oxygen vacancy with 2 incorporated chlorine atoms near the interface of amorphous SiO2 on amorphous InGaZnO4 (d_int = 0.8 Å (in a-InGaZnO4, from interface #1)) was studied in HSE06 (remark: one site in one model; a metastable level; includes a wider rearrangement of the stack; this method missed its lab check), where its Fermi level above the amorphous InGaZnO4 VBM at which charge states +1 and 0 have equal formation energy equals 1.12 eV.

a vacant O site with 2 N occupying 2 adjacent O sites, near the amorphous Al2O3/amorphous InGaZnO4 interface (d_int = 1.2 Å (in a-Al2O3, from interface #1)) was studied in HISS (remark: one site in one model; the defect moves or rebonds away from this site; includes a wider rearrangement of the stack; the same calculation in HSE06 missed its lab check), where its Fermi level above the amorphous InGaZnO4 VBM at which charge states +3 and 0 have equal formation energy equals 2.12 eV.